Computed values

At the r²SCAN level, an O atom (bonded to 3 In and 1 Ga; to 2 In and 1 Ga without the defect; 2.74 Å from the defect) at interstitial H (charge -1; as H on metal; nearest metals In at 1.8 Å, In at 2.0 Å, Ga at 3.1 Å, Ga at 3.5 Å and Ga at 3.7 Å) in a-InGaO (In:Ga = 1:1) (remark: not checked against measurements; a learned potential made the glass; usually not the lowest form at this charge; without the cell's charged background, about 0.2 eV higher per unit of positive charge; with the core hole its sign may differ) shows an O 1s binding energy shift in the initial-state approximation, relative to the O mean in the pristine film of 0.29 eV and an initial-state ΔBE(O 1s) vs. the same atom without the defect of 0.08 eV. According to GGA-PBEsol, Mo_i diffusion in zinc-blende GaAs (path: the lowest for long-range travel, charge +2) (remark: a change of spin could lower the barrier) has a migration barrier of 1.55 eV. According to r²SCAN, the F interstitial (F_i) in Os (space group No. 194) (preferred site, F with 4 Os nearest neighbors, HF as F source and H2 as by-product) (remark: not checked against measurements) has a dissolution energy neglecting zero-point vibrations of 7.75 eV and a ZPE-corrected solution energy of 7.74 eV. At the PBEsol on HSE06 geometries level, a C–S defect pair (C_O–S_O) in m-HfO2 (q = +1, S = 1/2, 3-fold and 3-fold coordinated O sites with mean Hf–O distances of 2.08 and 2.08 Å, approximate C1 symmetry) shows a total spin population on the C atoms of 0.55 electrons, a total spin population on the Hf atoms of 0.12 electrons, a total spin population on the O atoms of 0.19 electrons and a total spin population on the S atoms of 0.13 electrons.